Calculated properties

non-crystalline In–Ga–Zn oxide with [In]:[Ga]:[Zn] = 5:1:6, O atom (bonded to 2 In and 2 Zn; 3.66 Å from the defect) at an O vacancy holding one H (charge +1; as H on metal; the missing O was bonded to 2 In and 2 Zn; nearest metals Zn at 2.0 Å, In at 2.3 Å, Zn at 2.4 Å, In at 2.5 Å and Zn at 2.9 Å) by r²SCAN (remark: not checked against measurements; a learned potential made the glass; without the cell's charged background, about 0.2 eV higher per unit of positive charge; with the core hole its sign may differ) => initial-state O 1s core-level shift (CLS) from the mean O binding energy in the defect-free film 0.01 eV, ΔE_B(O 1s, initial state) with respect to the same site in the defect-free cell 0.15 eV
GaMe3 adsorbed on chlorinated rutile TiO2(110), with 2.6 terminal Cl and 2.6 bridging Cl per nm², 0.87 intact molecules per nm² by r2SCAN+rVV10 (remark: not checked against measurements; depends on the slab's thickness; at best metastable, as a reacted form is lower in r2SCAN+rVV10) => adsorption energy, negative when adsorption is favourable -0.91 eV
pristine Ru(0001), surface Ru atom (bonded to 9 Ru, and to N of the adsorbate; 0.1 Å above the adsorbate-free surface's top heavy atom) beside intact adsorbed BuNH2, areal coverage of 0.99 per square nanometer by r2SCAN+rVV10 => min. Ru-Ru bond distance 2.62 Å, d_max(Ru–Ru) 2.73 Å, Ru–N bond length to the adsorbate 2.21 Å
B-tantalum pentoxide, Ru in an interstitial position by r2SCAN with HSE06 band edges (remark: a lower state may be missing; a further charge may be stable; the carriers may be the host's own; a charge may not be stable) => most positive stable charge state 6 e
the gas-phase reaction Rh(Me-amd)3 + NH3 → Rh(NH2)(Me-amd)2 + HMe-amd, Me-amd: N,N'-dimethylacetamidinato by r2SCAN-D4//PBE0-D3(BJ) (remark: not checked against measurements; the saddle lies below the separated products; the reactants first form a complex; the barrier from the reactants' complex may be much higher) => H_TS − ΣH(separated reactants) at 298 K, one step -38.0 kJ/mol
the reaction TaNI4* + H* → TaNI3* + HI* on N-terminated ε-TaN(10-11) by RPBE//rev-vdW-DF2 (remark: this method puts whole depositions too far uphill) => reaction energy E_rxn, non-interacting separate adsorbates 1.29 eV
overall reaction MoBr4(g) + 8 SiH2Cl2(g) = MoSi2(s) + 4 SiCl4(g) + 2 SiBr2(g) + 8 H2(g) by rev-vdW-DF2 (remark: this method missed its lab check, putting depositions too far uphill) => ΔE_elec of reaction -1.33 eV, thermodynamic driving force as ΔG of reaction at 200 °C, each gas at 1 bar -3.67 eV, thermodynamic driving force as ΔG of reaction at 300 °C, each gas at 1 bar -4.08 eV, thermodynamic driving force as ΔG of reaction at 400 °C, each gas at 1 bar -4.50 eV
Cu (copper) (Fm-3m, no. 225), W-F complex formed by replacing two Cu atoms with one W and one F, 108-site supercell, 4.59 Å apart, on lattice sites 4.37 Å apart, sharing no host neighbours by RPBE on rescaled r2SCAN geometries (remark: the same calculation in r2SCAN missed its lab check on indium's pairs in Cu and Ag) => E_b (positive if bound) 0.069 eV
zinc-blende BP (F-43m), interstitial Cl by DD-RSH-CAM (remark: a lower state may be missing; this method missed its lab check) => most positive stable charge state 1 e
gas-phase dissociation MoCpF2 → MoCpF + F by r2SCAN-D4//ωB97X-D3(BJ) (remark: not checked against measurements; a ground state's spin is unsure) => bond dissociation energy at 0 K 4.95 eV
Cl atom transfer from adsorbed SiCl4 to the Si-terminated NiSi2(111) surface, leaving SiCl3* by RPBE//rev-vdW-DF2 (remark: the reactant is unbound in this method, so this means little) => activation energy from the adsorbed reactant 1.05 eV
hexagonal lanthanum oxide, La monovacancy next to N incorporated on the O sublattice, charge +1, spin 1/2, on the O site with 4 La at a mean 2.39 Å, about C1 symmetry, nucleus: La with 7 O at 2.35 to 2.61 Å and 1 N at 2.96 Å, 2.96 Å from the atom with the most spin by PBEsol on HSE06 geometries (remark: the isotropic part lacks core polarization) => ¹³⁹La isotropic hyperfine coupling constant 32.3 MHz, ¹³⁹La dipolar hyperfine term A_dip (A∥ = A_iso + 2A_dip) 2.09 MHz
CCN* → CN* + C* on Rh(111) by rev-vdW-DF2 => d_TS(C–C) of the breaking bond 1.84 Å, imaginary frequency of the transition state (magnitude, rigid slab) 460 cm⁻¹, transition-state net Bader charge of the adsorbate -0.73 e, zero-point vibrational energy correction to the forward reaction barrier -0.08 eV
phosphosilicate glass with one P to eight Si (modelled as Si32P4O74), reaction Si-O + HCl → Si-Cl + H-O of one molecule with one Si-O bond, at one 1.63 Å bond picked for a low transition state, with the attacked Si bonded to 4 O, and the leaving O to 2 Si at an angle of 137° to the bond by r2SCAN+rVV10 (remark: this method missed its lab check on reaction energies; the glass is a bond-switching model) => ΔG of reaction at 25 °C, 1 bar per gas 1.01 eV, ΔG of reaction at 400 °C, 1 bar per gas 1.57 eV, ΔG of reaction at 900 °C, 1 bar per gas 2.28 eV
gaseous Mo(NHSi(NH2)3)Cl4 by ωB97X-V => net dipole moment 8.55 D
low-density a-InGaZnO4 (ρ = 4.75 g/cm³), In atom (with a share of the trapped electrons; neighbours O at 2.12, 2.13, 2.25, 2.28 and 2.37 Å; nearest metal In at 2.80 Å; 2.38 Å from the defect) at an O vacancy holding one H (charge -1; as H on metal; the missing O was bonded to 2 In and 1 Zn; nearest metals In at 1.4 Å, In at 2.4 Å, Zn at 2.6 Å, Ga at 3.1 Å and In at 3.7 Å) by r²SCAN (remark: such values missed their lab check, which had only other elements; a learned potential made the glass; metals trap two of the electrons, and in HSE06 such forms are almost never as stable as charge +1) => ¹¹⁵In NQCC (C_Q) 213 MHz, η (EFG) 0.59